crystal	symmetry	case	theory	remark	result
m-HfO2	-	fluorine-hydrogen pair (F_O–H_i), 3-fold Hf-coordinated O site, mean distance 2.08 Å, total magnetic moment 1 μB for q = -1 and 0 μB for q = -2, metastable configuration for q = -2	DD-r2SCAN	one charge is never the lowest (negative U); from an extrapolated curve; such barriers missed their lab check, and real ones can be far lower	Marcus barrier height for electron trapping at the defect with charge -1 0.08 eV
low-density non-crystalline InGaZnO4 (mass density 4.75 g/cm³)	-	Ga atom (bonded to 4 O at 1.80 to 1.95 Å), defect-free quenched configuration #4	DFT-r2SCAN	such values missed their lab check; a learned potential made the glass	⁷¹Ga C_Q -23.2 MHz; quadrupole asymmetry parameter η 0.85
Ga vacancy near the interface of Al2O3 on GaN(0001)	-	1.6 Å into GaN from interface 2, N-polarity (000-1) face of GaN touching Al2O3, 4 bonds to N	DFT-HSE06	one site in one model; the defect moves or rebonds away from this site	net spin magnetic moment in charge state +4 1 μ_B; closest N–N distance across the vacancy at charge +4 1.27 Å; max. Hirshfeld spin per atom (N, q = +4) 0.75 μ_B
F-terminated amorphous Al2O3 (7.2 F nm⁻²)	-	surface Al atom (bonded to 2 F and 2 O; 1.0 Å below the surface's top heavy atom)	PBEsol ΔSCF on r2SCAN+rVV10 geometries	its lab check passed, but had no case like this; one small patch, and a learned potential made the glass; the surface is metastable, as it has a lower form; its calibration, in a metal, may not carry over	Al 2p3/2 CEBE (vs. vacuum, calibrated to one measured line) 80.93 eV
non-crystalline Si3N4 functionalized with NH2 at 4.3 groups/nm² and NH at 4.3 groups/nm²	-	Hf atom (in Br3Hf; bonded to 3 Br, and to 2 N of the surface) of reacted HfBr4 (split into Br3Hf (on N) and Br (on Si)), coverage 0.86 × 10¹⁴ cm⁻²	r2SCAN ΔSCF on r2SCAN+rVV10 geometries	not checked against measurements; one small patch, and a learned potential made the glass; the surface is metastable, as it has a lower form; other products may be lower; less sure for a transition metal in a compound	Hf 4f7/2 initial-state shift vs. Hf bound to 4 Br in HfBr4(g) -1.77 eV
CoSi thermal ALD recipe (first pulse: Co(acac)2, second pulse: SiH2I2, substrate: Co/Si-terminated CoSi(100))	-	doses: 10 Pa for 2 s then 100 Pa for 10 s, with 5 s purges, acac: acetylacetonate	a mean-field microkinetic model on optB88-vdW//rev-vdW-DF2 (worse than guessing on published processes)	this model missed its lab check; growth from the precursor alone may be false; the model has no sink for the precursor's carbon, so any that stays limits growth; some by-products' volatility is assumed; self-limited growth, off the film's composition, with solid SiO2 favoured	net growth per cycle (GPC) of Co at 400 °C 0.88 atoms/nm²; net growth per cycle (GPC) of Si at 400 °C 1.8 atoms/nm²
zinc-blende AlP	-	substitutional germanium impurity at the aluminum site	DFT-HSE06	-	nearest-neighbor Ge-P distance (charge state +1) 2.35 Å; magnitude of the Ge displacement from its lattice site for defect charge +1 0.02 Å
Os2Al3	I4/mmm	interstitial Os, in an open site, not as a dumbbell, lowest such form found	PBEsol + dilute-defect thermodynamics with r2SCAN vibrations	not checked against measurements; uses lower magnetic states in which it wasn't relaxed	log10 of the equilibrium defect concentration per lattice site at 400 °C in the stoichiometric crystal -50.2; base-10 logarithm of the equilibrium number of defects per lattice site at 400 °C in off-stoichiometric material with 0.2 at.% excess aluminum -55.2; base-10 logarithm of the equilibrium number of defects per lattice site at 400 °C in off-stoichiometric material with 0.2 at.% excess osmium -45.2